First-principles data

r²SCAN gives the point defect Au_Li in Ba1 Li2 Mg2 Si2 in R-3m (substituted fraction x = 1/14) a substitution energy of -0.36 eV.
GGA-PBEsol gives the (11-20) surface of Cd2Hg2SSe3 in P3m1 (10.7 Å film) a CBM depth below vacuum of 4.65 eV.
GGA-PBEsol predicts that the (110) surface of Ag2Cu3F8 in C2/m (5.1 Å film) has an E_vac − E_VBM of 6.16 eV.
HSE gives a (11-20)-cut slab of Au2 Ba1 Mg1 (slab thickness of about 14 Å, indexed in the ordered cell, Au atoms nearest the surface replaced with Cu) a theoretical E_gap of 0.00 eV.